DFT results

| compound | space group | case | functional | result |
|---|---|---|---|---|
| Bi1 O2 | C2/c | temperature: 300, grain: 50 | r²SCAN+rVV10 | lattice thermal conductivity κ_L in the c direction at 300 K from the phonon BTE with the r2SCAN functional 5.55 W m-1 K-1; fraction of lattice thermal conductivity κ_L retained in 50 nm grains at 300 K in r2SCAN with van der Waals interactions 62 % |
| PbTeO3 | P41 | temperature: 300 | Boltzmann equation in the hybrid HSE06 | mean ratio of phonon linewidth to phonon frequency at 300 K from the Boltzmann equation with HSE06 force constants 9.12 % |